First-principles data

Within RPBE//r2SCAN+rVV10, the etch step *RuI + *I → RuI2(g) (the Ru is an adatom, and takes I from the terrace) on Ru(0001) with 4.0 I/nm² on the terrace (1.01 nm² surface cell) (remark: not checked against measurements; its electronic state is in doubt) is found to have a surface reaction energy before product desorption of 0.17 eV and a ΔE$_{rxn}$ with the product adsorbed in its lowest-energy form found of -0.04 eV.

Within rev-vdW-DF2 on r2SCAN+rVV10 geometries, the reaction Si-F + H2S → Si-SH + HF of one molecule with one Si-F bond in fluorinated silica glass (SiOF) at 7 at.% F (simulated as Si$_{36}$F$_{8}$O$_{68}$) (one representative site, reacting bond 1.58 Å, attacked Si coordinated by F (1.58 Å) and 3 O (1.60, 1.60, 1.62 Å), leaving F by 1 Si) (remark: the same calculation in r2SCAN+rVV10 missed its lab check on reaction energies; the glass is a bond-switching model) is found to have an energy change on reaction (starting from the free gas and the empty glass, by-product lost to the gas phase, negative if energetically favoured) of 0.91 eV.